DFT results

r²SCAN gives a free-standing (111) nanofilm (thickness 1.07 nm) of AlNi in Pm-3m (13 atomic layers, Al-terminated on both sides, ordered Cl adlayer of 7.1 atoms/nm² on the top surface, T = 300 K, transport along [10-1], projected onto atomic spheres) a fraction of the ballistic conductance carried by layer 6 from the top (Ni) of 15.9 %, a fraction of the ballistic conductance carried by layer 7 from the top (Al) of 1.5 %, a fraction of the ballistic conductance carried by layer 8 from the top (Ni) of 17.2 %, a fraction of the ballistic conductance carried by layer 9 from the top (Al) of 1.2 %, a fraction of the ballistic conductance carried by layer 10 from the top (Ni) of 14.6 % and a fraction of the ballistic conductance carried by layer 11 from the top (Al) of 1.5 %.